Calculated properties

crystal & space group & case & method & remark & density of states within about 0.4 eV of the Fermi level [states/eV per atom] \\
\hline
Pd6InSn & P-6m2 & - & OFR2 & - & 0.533 \\
CoCuAl2 & Fm-3m & neutral Co vacancy, 32-atom cell & r²SCAN & - & 0.474 \\
IrAg2Zn8 & Immm & - & LDA & - & 0.254 \\
Sc4CN & P2/m & neutral N vacancy (V_N), 24-atom cell & vdW-DF-C09 & - & 0.890 \\
Mg2InGa & P4/mmm & Zn substituting for In, 12.5% Zn & r²SCAN & - & 0.342 \\
ZrRhGa & P-62m & Sc substituting for Zr, 11.1% Sc & HSEsol & doubtful: the cells may differ in a second way, such as a distortion that only some of them made, so their differences needn't come from the stated change & 0.425 \\
Ti4CuBi2 & C2/c & neutral Bi vacancy (V_Bi), 28-atom cell & LDA & - & 1.391 \\
HfSi2 & C2/c & Ni-for-Si substitution (Ni_Si) (next to 6 Hf and 2 Si), 1 in 20 & GGA-PBEsol & - & 0.258 \\